DFT results

Crystal	Case	Method	Length of the shortest bond between central Sn and ligand Cl [Å]	Longest center-to-ligand Sn–Cl distance [Å]	Length of the shortest bond between central Sn and ligand O [Å]	Longest center-to-ligand Sn–O distance [Å]	Smallest ∠(Cl–Sn–Cl) [degrees]	Maximum Cl-Sn-Cl angle [degrees]
gaseous SnCl3(hfac)⁻	doublet, anion of: trichloro(hexafluoroacetylacetonato)tin	ωB97X-D3(BJ)	2.328	2.361	2.007	2.047	92	118